compound & system & functional & remark & harmonic ΔG_ads at 200 °C, 10 Pa [eV] & harmonic ΔG_ads at 300 °C, 10 Pa [eV] & harmonic ΔG_ads at 400 °C, 10 Pa [eV] \\
\hline
SiF4(ads) on Pt(111) & - & optB88-vdW//rev-vdW-DF2 & the same calculation in rev-vdW-DF2 missed its lab check on binding energies & 0.77 & 0.98 & 1.18 \\
HMe-amd adsorbed on Al-terminated Ni2Al3(10-11) & HMe-amd: N,N'-dimethylacetamidine & RPBE//rev-vdW-DF2 & the same calculation in rev-vdW-DF2 missed its lab check on binding energies & 0.31 & 0.64 & 0.96 \\